First-principles data

PBEsol+D3(BJ) predicts that trigonal TlGeS₃ [P-31m] has a V/N of 21.9 Å³ per atom.
r²SCAN predicts that rhombohedral lead metastannate (PbSnO₃) [R-3] has a single-crystal elastic constant C33 of 14.45 GPa, a single-crystal elastic constant C44 of 14.26 GPa, a Poisson's ratio from the Hill-averaged bulk and shear moduli of 0.236, a polycrystalline longitudinal sound velocity of 3.030 km s⁻¹, a S-wave velocity of the polycrystalline material of 1.781 km s⁻¹ and an elastic-constant Debye temperature TD of 227.8 K.
r²SCAN gives cubic TiIrCoRu [F-43m] a net magnetic moment μ of 1.01 μ_B/atom.
HSE06 predicts that huanzalaite (magnesium tungsten oxide) (remark: doubtful: two programs disagree under PBEsol) has a mh* (harmonic average over directions) of 2.353 m_e.
HISS predicts that Lu3SbO3 [C2/m] has a calculated band gap of 0.81 eV.
PBEsol gives Ag3In4 [C2/m] a V/N of 22.7 Å³ per atom.
r²SCAN gives rhombohedral ordered Si₀.₃₇₅Ge₀.₆₂₅ [R3m] (biaxial ε∥ = +1.5%, (0001) plane) a calculated direct band gap of 0.564 eV.
PBEsol predicts that orthorhombic Co₂PtTiGe [Amm2] (at 6 GPa) has a net magnetic moment μ of 0.00 μ_B/atom.
HSEsol gives monoclinic SrLaAgSe₃ [C2/m] (biaxial ε∥ = -1.5%, (010) plane) a calculated direct band gap of 1.703 eV.
rev-vdW-DF2 predicts that YInCl6 [C2/c] (remark: doubtful) has a mh* (harmonic average over directions) of 1.993 m_e.
v2-sregTM gives trigonal TlMgSbBr₆ [P312] (at 2 GPa) a mh* (harmonic average over directions) of 1.823 m_e.
SevenNet-l3i5 (machine-learned potential) gives cubic ZrCo₃ [Pm-3m] a bulk modulus of 180 GPa.
PBEsol predicts that tetragonal Sc₅CoGa₄ [P4/mmm] (-3% (001) biaxial strain, out-of-plane dimension fixed) has a net magnetic moment μ of 0.05 μ_B/atom.
r2SCAN+D3(BJ) predicts that monoclinic Zr₂TaS₅Te [Cm] (biaxial ε∥ = -1%, (001) plane) has a V/N of 22.9 Å³ per atom.
r2SCAN+rVV10 predicts that orthorhombic TiTaRe₃ [Fmm2] (at 20 GPa) has a calculated band gap of 0.00 eV.
optPBE-vdW gives Cd5Mg3Se6Te2 [R3m] (remark: doubtful: it includes the strain energy of another functional's geometry) an enthalpy of formation of -0.80 eV atom⁻¹.
HSEsol gives orthorhombic Ca₂GeSe₄ [Cmmm] (in the unit cell of Ca₂SnSe₄) a strong optical absorption onset E_onset at 10 μm⁻¹ of 1.922 eV, an optical reflectance for 589 nm light of 20.85 %, a refractive index at 589 nm of 2.514, an extinction coefficient at 589 nm of 0.598, a refractive index at 193 nm of 2.162 and an extinction coefficient at 193 nm of 1.989.
r2SCAN+SOC gives rhombohedral HfZn₃Ga₃ [R-3m] an enthalpy of formation of -0.19 eV atom⁻¹.
PET-OMAD-S (machine-learned potential) gives AgZnAlSe3 [Cc] a S-wave velocity of the polycrystalline material of 2.018 km s⁻¹ and an elastic-constant Debye temperature TD of 235.4 K.
PBEsol predicts that monoclinic CuCd₂InS₄ [Cm] has an enthalpy of formation of -0.55 eV atom⁻¹.
PBEsol+DMFT predicts that orthorhombic MoCu₃S₄ [Imm2] has a maximum dynamically screened moment of a d shell in the paramagnetic state of 0.596 Bohr magnetons and a maximum equal-time d-shell moment of 1.783 Bohr magnetons.
r²SCAN gives rhombohedral ZnHfO₃ [R-3c] an enthalpy of formation of -2.95 eV atom⁻¹.
r2SCAN+rVV10 predicts that hexagonal SrAu₃Ni₂ [P6/mmm] has an enthalpy of formation of -0.26 eV atom⁻¹.
optPBE-vdW gives MnS2 [P63mc] (-3.6% biaxial strain in the (0001) plane, other dimensions held) a net magnetic moment μ of 0.91 μ_B/atom.